First-principles data

[r2SCAN+rVV10] a Si dangling bond (backed by three O) near the interface of SiO2 on Si0.75Ge0.25(110) strained to Si, 4.3 Å into the amorphous SiO2 from interface 2, total charge 0, reaction: Si• + NH3 → Si-NH2 + H (remark: one path at one site in one model; the bonds that change differ from those named; an end point may not be fully relaxed; the products have a lower arrangement; not checked against measurements): energy of the final state relative to the neutral dangling bond alone and NH3 in the gas = -0.41 eV